Calculated properties

When strontium incorporated on the zirconium sublattice (Sr_Zr) in monoclinic zirconia (P2_1/c, #14) (charge -1, spin 1/2, about C1 symmetry, nucleus: Zr with 7 O at 2.03 to 2.44 Å, 2.04 Å from the atom with the most spin) is calculated with r2SCAN on HSE06 geometries (remark: this charge is never the stable one; the isotropic part is numerically unsure by about 3 MHz; the isotropic part lacks core polarization; in a test radical the isotropic part was over 25% off the all-electron value), the a_iso(⁹¹Zr) is 12.5 MHz.